Calculated properties

V$_{2}$CSb (P6$_{3}$/mmc, no. 194) by DFT-r2SCAN → width of hyperbolic range 0.00 eV, mean interband ε2 from 800 to 2500 nm 50
ScMnPt2 (I4/mmm) by DFT-r2SCAN → width of hyperbolic range 0.00 eV, mean interband ε2 from 800 to 2500 nm 33
yttrium rhodium silicide (Y$_{4}$Rh$_{3}$Si) (Pmm2, no. 25) by DFT-r2SCAN → width of hyperbolic range 0.00 eV, mean interband ε2 from 800 to 2500 nm 42
BaCuZnGa2 (I-4m2) by DFT-r2SCAN → width of hyperbolic range 0.00 eV, mean interband ε2 from 800 to 2500 nm 27
Fe$_{3}$Ni intermetallic (P4/mmm, no. 123) by DFT-r2SCAN → width of hyperbolic range 0.00 eV, mean interband ε2 from 800 to 2500 nm 33
La3Ru (Cmcm) by DFT-r2SCAN → width of hyperbolic range 0.00 eV, mean interband ε2 from 800 to 2500 nm 45
YMg$_{2}$Pt$_{4}$Al intermetallic (R-3m, no. 166) by DFT-r2SCAN → width of hyperbolic range 0.00 eV, mean interband ε2 from 800 to 2500 nm 48
Y$_{2}$Pd$_{2}$Sn intermetallic (C2/c, no. 15) by DFT-r2SCAN → width of hyperbolic range 0.00 eV, mean interband ε2 from 800 to 2500 nm 40
Zr$_{4}$RhPd intermetallic (P4/mmm, no. 123) by DFT-r2SCAN → width of hyperbolic range 0.00 eV, mean interband ε2 from 800 to 2500 nm 39
MgIn intermetallic (Pmma, no. 51) by DFT-r2SCAN → width of hyperbolic range 0.00 eV, mean interband ε2 from 800 to 2500 nm 54
YPtAuGa2 (P4/nmm) by DFT-r2SCAN → width of hyperbolic range 0.00 eV, mean interband ε2 from 800 to 2500 nm 40
Sr$_{2}$Au$_{4}$Ga$_{3}$Al intermetallic (P-4m2, no. 115) by DFT-r2SCAN → width of hyperbolic range 0.00 eV, mean interband ε2 from 800 to 2500 nm 38
lanthanum nickel germanide (LaNi$_{4}$Ge$_{2}$) (I4/mcm, no. 140) by DFT-r2SCAN → width of hyperbolic range 0.00 eV, mean interband ε2 from 800 to 2500 nm 31
calcium gold germanide (Ca$_{2}$Au$_{6}$Ge$_{3}$) (P-62m, no. 189) by DFT-r2SCAN → width of hyperbolic range 0.00 eV, mean interband ε2 from 800 to 2500 nm 37
In5Ga2Sn4 (P2/m) by DFT-r2SCAN → width of hyperbolic range 0.00 eV, mean interband ε2 from 800 to 2500 nm 114
BaAgIn$_{2}$ intermetallic (R-3m, no. 166) by DFT-r2SCAN → width of hyperbolic range 0.00 eV, mean interband ε2 from 800 to 2500 nm 24
Ag$_{5}$Al$_{6}$ intermetallic (C2/m, no. 12) by DFT-r2SCAN → width of hyperbolic range 0.00 eV, mean interband ε2 from 800 to 2500 nm 76
Sc5Ag3 (P63/mcm) by DFT-r2SCAN → width of hyperbolic range 0.00 eV, mean interband ε2 from 800 to 2500 nm 37
La$_{2}$CoInGa intermetallic (P4/mmm, no. 123) by DFT-r2SCAN → width of hyperbolic range 0.00 eV, mean interband ε2 from 800 to 2500 nm 45
La$_{2}$Zn$_{3}$In$_{5}$ intermetallic (Ibam, no. 72) by DFT-r2SCAN → width of hyperbolic range 0.00 eV, mean interband ε2 from 800 to 2500 nm 39
Mg$_{5}$Ni intermetallic (Pmma, no. 51) by DFT-r2SCAN → width of hyperbolic range 0.00 eV, mean interband ε2 from 800 to 2500 nm 57
BaCaMg intermetallic (I4mm, no. 107) by DFT-r2SCAN → width of hyperbolic range 0.00 eV, mean interband ε2 from 800 to 2500 nm 32
BaIn$_{3}$Bi intermetallic (I4mm, no. 107) by r2SCAN+rVV10 → width of hyperbolic range 0.00 eV, mean interband ε2 from 800 to 2500 nm 37
YIr$_{4}$Zn$_{8}$ intermetallic (I4/mmm, no. 139) by DFT-r2SCAN → width of hyperbolic range 0.00 eV, mean interband ε2 from 800 to 2500 nm 32
lanthanum vanadium nitride (La$_{2}$V$_{2}$N$_{5}$) (C2/m, no. 12) by DFT-r2SCAN → width of hyperbolic range 0.17 eV, mean interband ε2 from 800 to 2500 nm 5.0
Nb$_{3}$W$_{2}$Mo$_{2}$ intermetallic (P-1, no. 2) by DFT-r2SCAN → width of hyperbolic range 0.00 eV, mean interband ε2 from 800 to 2500 nm 39
Ti$_{3}$Rh$_{2}$Zn intermetallic (P4/mmm, no. 123) by DFT-r2SCAN → width of hyperbolic range 0.00 eV, mean interband ε2 from 800 to 2500 nm 38
CaMg4Ga (Pmma) by DFT-r2SCAN → width of hyperbolic range 0.00 eV, mean interband ε2 from 800 to 2500 nm 43
Rh$_{3}$Pd$_{2}$ intermetallic (R-3m, no. 166) by DFT-r2SCAN → width of hyperbolic range 0.00 eV, mean interband ε2 from 800 to 2500 nm 95
Sr2PtZn (P21/m) by DFT-r2SCAN → width of hyperbolic range 0.00 eV, mean interband ε2 from 800 to 2500 nm 23
BaAu5Ga2 (Immm) by DFT-r2SCAN → width of hyperbolic range 0.00 eV, mean interband ε2 from 800 to 2500 nm 37
Ba$_{2}$CuAu$_{6}$In intermetallic (C2/m, no. 12) by DFT-r2SCAN → width of hyperbolic range 0.00 eV, mean interband ε2 from 800 to 2500 nm 31